Calculations on P substituting for C in Ta4GaAlC2 [P-6m2] (1 in 8) with HSE06 yield a DOS near EF (about ±0.4 eV) of 0.305 states/eV per atom.
Calculations on Hf2ZrTi3In2 [Fmmm] with PET-OMat-S (machine-learned potential) yield a Voigt–Reuss–Hill shear modulus of 42.46 GPa, a Hill-averaged Young's modulus of 110.5 GPa, a highest Γ-point phonon frequency of the simulation cell of 219.2 1/cm, a mixing energy relative to HfTi2In and HfZr2In in the P4/mmm structure of 17.11 meV per atom, a νH of 0.302 and a longitudinal wave velocity of the polycrystalline aggregate of 4.197 km s⁻¹.